Task: estimate the GGA-PBE result for In2GaAlO6 (R3, rhombohedral).
Answer: cell volume per atom 11.1 Å^3/atom

Task: estimate the GGA-PBEsol result for MoCSi (I4mm, tetragonal).
Answer: ρ 6.587 g/cc, nearest-neighbor distance averaged over all atoms 2.268 Å, lattice constant a 2.881 Å, cell length c 8.265 Å and average C-site bond length (10 nearest neighbors) 2.462 Å